{"compound": "low-density a-InGaZnO₄ (ρ = 4.75 g/cm³)", "system": "Zn atom (bonded to 3 O; 3.58 Å from the defect) at interstitial H (charge -1; as a hydroxyl; nearest metals Zn at 2.4 Å, In at 2.7 Å, In at 2.8 Å, Zn at 2.9 Å and In at 2.9 Å)", "method": "r2SCAN", "remark": "not checked against measurements; a learned potential made the glass; metals trap two of the electrons, and in HSE06 such forms are almost never as stable as charge +1; includes a lasting rearrangement of the glass; without the cell's charged background, about 0.2 eV higher per unit of positive charge; with the core hole its sign may differ", "ΔEB(Zn 1s, initial state) with respect to the pristine-film Zn average [eV]": 0.68, "change in the atom's initial-state Zn 1s binding energy on introducing the defect [eV]": 0.19}